Formula  Space group  Case  Functional  Result
orthorhombic intermetallic SrCaSn  No. 62  (001) facet  r2SCAN+rVV10  surface energy 0.77 J/m²
olivine FePO4  Pnma  -  r2SCAN+U  total magnetic moment per atom 0.00 μB per atom
Mg2CdZnS4  I-42m  -  Boltzmann transport with scattering in proportion to the density of states (r2SCAN's bands fitted to HSE06's, with spin-orbit coupling)  Seebeck coefficient α with DOS-proportional scattering at a p-type doping level of 10²¹ cm⁻³ and 600 K 108 μV/K
LaSc4Pd5  P4/mmm  -  r²SCAN  heat of formation -0.88 eV per atom
tetragonal intermetallic ScCdIn₂  No. 123  -  phonons alone in PBEsol, at 300 K  electron mean free path λ (300 K) 16.7 nm
orthorhombic barium yttrium oxide BaY₂O₄  No. 62  (001) facet  r²SCAN  surface energy 0.93 J/m²
B2 AgF  -  -  r²SCAN  total magnetic moment per atom 0.00 μB per atom
Au2S  Pn-3m  -  MPB, on r2SCAN with the gap of HSE06  smallest centre-to-centre separation of a waveguide pair at λ = 1550 nm 1494 nm
Sr2La2O5  Cmcm  -  r²SCAN  calculated EP at the smallest direct gap 0.01 eV
orthorhombic titanium sulfide TiS₂  No. 62  -  r²SCAN  κL along the highest-κ direction at 300 K (r2SCAN, BTE) 5.38 W/m-K
tetragonal AgIn₃P₂Te₂  No. 115  -  r²SCAN  κL along the highest-κ direction at 300 K (r2SCAN, BTE) 3.08 W/m-K
hexagonal intermetallic SmPdHg  No. 189  -  r2SCAN+rVV10  heat of formation -0.79 eV per atom